First-principles data

Pb₂SeTe, sheet by sX-LDA → calculated VBM–CBM gap 1.18 eV
MoAlO₂ in R3̄m, #166, pressure: 8 GPa by mBEEF → calculated VBM–CBM gap 0.00 eV
Fe₂MnNi in Fm3̄m, #225 by revTPSS → calculated VBM–CBM gap 0.00 eV
PtCo₄Ni₃ in P3m1, #156 by vdW-DF → calculated VBM–CBM gap 0.00 eV
LiPtSn in F4̄3m, #216 by HSE06 → calculated VBM–CBM gap 0.00 eV
SrHfSb in I4/mmm, #139 by LDA → calculated VBM–CBM gap 0.00 eV
NaNdO₂ in R3̄m, #166, pressure: 3 GPa by PBEsol → calculated VBM–CBM gap 0.00 eV
C₈H₁₆N₂O₈S₂ in P1̄, #2, pressure: 1.5 GPa by r²SCAN → calculated VBM–CBM gap 3.52 eV